Calculated properties

When H2Cd2O3 in No. 164 is calculated with rev-vdW-DF2, the shear modulus (VRH average) is 17.54 GPa, the Hill-averaged Young's modulus is 47.54 GPa, the single-crystal elastic constant C11 is 115.7 GPa, the single-crystal elastic constant C12 is 55.77 GPa and the single-crystal elastic constant C13 is 23.95 GPa.